Calculated properties

CoSi2, large two-dimensional adatom island on the (111) face, fluorite structure, unreconstructed, Wulff shape at 0 K from the A step (close-packed, with a square microfacet), the B step (close-packed, with a triangular microfacet) and the open step along [11-2]
functional: LDA on rescaled PBEsol geometries
remark: the same calculation in r2SCAN+rVV10 missed its lab check
island shape anisotropy (largest width over smallest width): 1.06
fraction of the island perimeter made up of A steps: 13 %
total B-step length normalized to the island perimeter: 51 %
proportion of the island's total edge length formed by [11-2]-oriented open steps: 36 %